Na3BSe3 (C2/c) by HSE06 → calculated direct gap Eg^dir 3.19 eV, crystal density 3.14 g/cm³, energy relative to competing phases -30 meV atom⁻¹
ScSbO4 (I-4m2) by r2SCAN → bulk modulus 163 GPa
vanadium disilicide (Fddd), (100) surface plane by r2SCAN → surface energy σ 2.11 J/m2
Nb2ZnAl5 (P4/mmm), spin-orbit: if heavy by r2SCAN → r2SCAN square-wire resistivity ρ (w = 8 nm, T = 300 K, any SOC correction included) 57.7 μΩ cm